Task: estimate the DFT (LDA) result for Ge3N4 [I-43d, cubic] (remark: doubtful: it includes the strain energy of another functional's geometry).
Answer: formation energy -0.4 eV atom⁻¹
In experiments on Ge3N4 (phase not stated), the formation enthalpy is -15.1 kcal/mol, or -0.0935 eV/atom (298 K).